Computed values

Calculations on the band of the bend of SiH bonded to two Cl and N (mixed with the bend of NH bonded to two Si; the higher in wavenumber of 2 such; one mode per cell) at the reacting site after the step N-H* + SiHCl3 → N-SiHCl2* + HCl on β-Si3N4(0001) (NH2: 6.0 nm⁻², NH: 6.0 nm⁻²) (A_cell = 1.5 nm²) with PBEsol (remark: not checked against measurements; the product may have lower forms) yield an infrared intensity (per cell, field normal to the surface) of 38 km/mol.

With HSE06 on r2SCAN geometries, we obtain for a Zn atom (neighbours O at 1.88, 1.98 and 2.01 Å; H at 1.68 Å; nearest metal Zn at 2.88 Å; 1.68 Å from the defect) at an O vacancy with two H 4.1 and 4.2 Å away (charge 0; as two H on metals; the missing O was bonded to 4 In; the metals nearest to the vacant site are In at 2.3 Å, In at 2.6 Å, In at 2.6 Å, In at 2.8 Å and Zn at 3.0 Å) in amorphous InZnO_x (In/Zn = 1/2) (remark: such values missed their lab check; a learned potential made the glass) a quadrupole coupling C_Q of ⁶⁷Zn of 14.8 MHz and a field-gradient asymmetry η of 0.68.

With r2SCAN+rVV10 on rev-vdW-DF2 geometries, we obtain for an ordered monolayer of the phosphonic acid C11H25O3P (R-PO(OH)2 → RPO3H* + H*, R = undecyl, H* on a surface anion) on clean (10-10) facet of AlN (Γ = 2.59 molecules nm⁻², 2/cell) (remark: this kind of calculation missed its lab check; such changes were mostly too negative; protons moved, so the layer isn't quite the equation's product) a change in work function on coating (the step in the vacuum level, with no band bending) of 1.75 eV.

With HISS, we obtain for a Sn vacancy in rutile SnO2 [P42/mnm] (total magnetic moment 1 μB for q = -3 and 0 μB for q = -4) (remark: an unsure charge correction; such barriers missed their lab check, and real ones can be far lower) a classical capture barrier from the configuration-coordinate curves (electron capture at charge -3) of 0.06 eV, a Marcus capture barrier (electron capture at charge -3) of 0.05 eV and a Marcus capture barrier (hole capture at charge -4) of 0.51 eV.

Calculations on an O atom (neighbours Ga at 1.82 Å (which has 4 O), Ga at 1.88 Å (4 O), Zn at 1.96 Å (3 O); 2.97 Å from the defect) at an O vacancy (charge 0; the missing O was bonded to 1 In and 2 Zn; nearest metals Zn at 1.8 Å, In at 1.8 Å, Zn at 1.8 Å, In at 3.4 Å and In at 3.4 Å) in amorphous mixed oxide of indium, gallium and zinc in the atomic proportions 1:3:2 with r2SCAN with half a core hole (remark: such values missed their lab check; a learned potential made the glass) yield a shift of the onset of the O K-edge absorption (relative to the same atom without the defect) of -0.37 eV and a shift of the centroid of the O K-edge absorption (relative to the same atom without the defect) of -0.03 eV.

Calculations on a B vacancy in hexagonal BN (total magnetic moment 1 μB for q = 0 and 2 μB for q = -1) with r2SCAN (remark: may be a broken-symmetry spin state; such energies were too low in their lab check) yield a vertical emission energy if radiative (electron capture at charge 0) of 3.34 eV, a vertical photoionization energy (electron release from charge -1) of 4.12 eV, a vertical emission energy if radiative (hole capture at charge -1) of 0.66 eV and a vertical photoionization energy (hole release from charge 0) of 1.45 eV.

Calculations on the product complex of the gas-phase protolysis InHCl2 + H2 → InH2Cl + HCl (singlet) with r2SCAN-D4//ωB97X-D3(BJ) (remark: not checked against measurements) yield an enthalpy at 298 K relative to the separated reactants of 67.6 kJ/mol.

Calculations on the decomposition of SiH2I2* to SiH2I* + I* over Co/Si-terminated CoSi(100) in the presence of preadsorbed atomic chlorine (8.5 atoms/nm²) (lateral cell area: 1.17 nm²) with optB88-vdW//rev-vdW-DF2 (remark: the same calculation in rev-vdW-DF2 missed its lab check on clean surfaces' barriers; the surface itself rearranges; it may split as it lands; the saddle has no imaginary mode on a rigid slab; the layer rearranges into a higher form than its reference, and a lower one may exist; the barrier may be too low, as DFT didn't follow the whole path) yield an activation barrier from the adsorbed reactant of 2.64 eV.

With HSE06 on r2SCAN geometries, we obtain for an O atom (bonded to 3 In and 1 Ga; 3.40 Å from the defect) at an O vacancy with one H 3.4 Å away (charge -1; as H on metal; the missing O was bonded to 2 In, 1 Ga and 1 Zn; the metals nearest to the vacant site are In at 1.9 Å, In at 1.9 Å, In at 2.5 Å, Zn at 2.5 Å and Ga at 3.3 Å) in amorphous In-Ga-Zn oxide (In:Ga:Zn = 3:1:1) (remark: such values missed their lab check; a learned potential made the glass; metals trap two of the electrons, and in HSE06 such forms are almost never as stable as charge +1) a quadrupole coupling C_Q of ¹⁷O of 3.06 MHz.

With r2SCAN+rVV10, we obtain for one He atom in amorphous MgAl2O4 (at one cell's lowest site, centred 2.48 Å from the nearest atom of the undisturbed glass, closest contact He to O 2.54 Å, at rest) (remark: a learned potential made the glass) a Bader charge of He of -0.03 e, a largest displacement of an atom of the glass of 0.08 Å and a strain energy of the glass of 0.01 eV.

Calculations on the reaction H(surface) + 1/2 Cl2(g) → Cl(surface) + 1/2 H2(g) on H-terminated Ge(111) surface, one H atop each top Ge atom, after Cl substitution of 7.2 H nm⁻² (A = 1.25 nm² per surface cell) with rev-vdW-DF2//r2SCAN+rVV10 (remark: r2SCAN+rVV10 missed its lab check on metals) yield a mean reaction energy (from zero up to this coverage) of -1.51 eV.

With PBEsol on HSE06 geometries, we obtain for a substitutional Pd impurity at the Zr site in monoclinic ZrO2 [P21/c] (charge +1, spin 1/2, about C1 symmetry, nucleus: O with 1 Pd at 1.97 Å and 3 Zr at 2.18 to 2.32 Å, 3.97 Å from the atom with the most spin) (remark: a lower, rearranged state exists) an isotropic ¹⁷O hyperfine coupling a of 2.11 MHz, an axial ¹⁷O hyperfine coupling b (A∥ = a + 2b) of 3.74 MHz, a quadrupole coupling eQVzz/h of ¹⁷O of -6.03 MHz and a net spin on the atom (in its Voronoi cell) of 0.018 electrons.

Calculations on diffusion of the Ti vacancy along the Σ3 (111)[1-10] symmetric tilt grain boundary in rock-salt TiN with RPBE (remark: not checked against measurements) yield a segregation energy from the same defect in bulk TiN (negative if bound) of 0.09 eV.

Calculations on the band of the bend of OH bonded to Ti (mixed with the Ti-O stretch of OH bonded to Ti; the 4th highest in wavenumber of 4 such; one mode per cell) on hydroxylated anatase TiO2(001) at a terminal-OH coverage of 4.7 per square nanometre (A_cell = 1.3 nm²) with PBEsol (remark: not checked against measurements; the real surface's full reconstruction is left out; less sure, as it couples to atoms that were held) yield an infrared intensity (per cell, field normal to the surface) of 14 km/mol.

Calculations on H transfer to the surface (SiH3N(CH3)2* → SiH2N(CH3)2* + H*) on the Si-terminated TaSi2(10-12) slab with a preadsorbed Br layer of 7.9 atoms nm⁻² (lateral cell area: 1.53 nm²) with harmonic transition-state theory on rev-vdW-DF2 (remark: this method missed its lab check on clean surfaces' barriers; the layer has a lower arrangement that the search missed; the surface itself rearranges; the layer rearranges into a higher form than its reference, and a lower one may exist; may include a further rebuilding of the surface; may be too fast, as any rise to the separated fragments isn't counted) yield a log10 of the reaction probability per collision from the gas (300 °C, if the layer doesn't block it) of -13.0.

Calculations on Re adatom on a free-standing 1H-MoS2 monolayer with two neighbouring V_S2 column vacancies, top and bottom S missing in each with rev-vdW-DF2 on r2SCAN+rVV10 geometries (remark: the same calculation in r2SCAN+rVV10 missed its lab check; at its deepest site the atom has taken the place of one Mo, which it pushed off) yield a binding energy (at its deepest site, against the free atom, positive if bound) of 6.01 eV and an energy relative to an adatom on the pristine sheet (at its deepest site) of -4.14 eV.